First-principles data

crystal & space group & functional & remark & volume [Å³/atom] \\
\hline
Ba$_{2}$SiO$_{2}$S$_{2}$ & #11 & r2SCAN & - & 22 \\
YTi2Ga2 & I4/mmm & r2SCAN & - & 20 \\
Ta2Ru & P4/mmm & MACE-MPA-0 (machine-learned potential) & - & 17 \\
Pb$_{2}$CdTe$_{3}$ & #164 & PBEsol & - & 31 \\
Cs$_{2}$CuMnI$_{2}$Cl$_{4}$ & #69 & r2SCAN+rVV10 & - & 30 \\
TaMn$_{2}$Fe$_{2}$Cd & #5 & PBEsol & - & 13 \\
RuGa$_{2}$ & #70 & PET-OMat-S+D3(BJ) (machine-learned potential) & - & 14 \\
LaHBr$_{2}$ & #194 & r2SCAN+D3(BJ) & - & 25 \\
Ba$_{3}$Os$_{2}$RuRh$_{3}$P$_{6}$ & #22 & HSEsol & - & 19 \\
Mg$_{3}$NiO$_{4}$ & #65 & HSE06 & - & 9 \\
CrPd$_{3}$Cu$_{3}$ & #176 & PET-OMat-S (machine-learned potential) & not the ground state & 14 \\
Cr4InAlC2 & P-6m2 & PBEsol & - & 11 \\
HfTi$_{2}$VSe$_{8}$ & #10 & r2SCAN+D3(BJ) & - & 22 \\
MnNiV$_{2}$O$_{7}$ & #5 & PET-OMat-S (machine-learned potential) & not the ground state & 13 \\
Pd$_{8}$Sn & #139 & PBEsol & - & 15 \\
Ta2NiRh3 & C2 & MACE-MPA-0 (machine-learned potential) & - & 15 \\